{"compound": "MnCo4In3", "space_group": "R-3m", "system": "(0001) biaxial strain, ε = +1.5%", "method": "DFT (r2SCAN)", "remark": "doubtful", "volume [Å³ per atom]": 14.6}
{"compound": "TaSn2S6", "space_group": "R-3", "method": "DFT (LDA)", "density of states within about 0.2 eV of the Fermi level [states/eV per atom]": 0.231}
{"compound": "C2N2O3", "space_group": "Pnma", "method": "MS-PBEl", "electron effective mass [electron masses]": 1.88}
{"compound": "Pt7Ni5", "space_group": "Pmm2", "system": "-2% biaxial strain in the (010) plane", "method": "DFT (PBEsol)", "magnetic moment [μB per atom]": 0.41}